{"compound": "Ag2HgSnTe2S2", "space_group": "C2", "method": "G0W0@r²SCAN", "one-shot GW band gap [eV]": 0.49}